1. gas-phase dissociative electron attachment e⁻ + GeMe(CF3) → Ge(CF3) + CH3⁻: r2SCAN-D4//ωB97X-D3(BJ) (remark: not checked against measurements) minimum energy thermochemically required for the reaction at 0 K 2.78 eV
2. the gas-phase ion-pair formation e⁻ + LuOCl → LuCl⁺ + O⁻ + e⁻: r2SCAN-D4//ωB97X-D3(BJ) (remark: not checked against measurements) minimum energy thermochemically required for the reaction at 0 K 11.45 eV
3. gas-phase ion-pair formation e⁻ + CH2C≡CH → C2H⁻ + CH2⁺ + e⁻, parent molecule: propargyl radical: B2GP-PLYP-D3(BJ)//ωB97X-D3(BJ) (remark: not checked against measurements) minimum energy thermochemically required for the reaction at 0 K 13.55 eV
4. dissociative electron capture by gaseous ZnH(NH2) to give Zn(NH2)⁻ and atomic hydrogen: ωB97M-V//ωB97X-D3(BJ) (remark: not checked against measurements) minimum energy thermochemically required for the reaction at 0 K 2.30 eV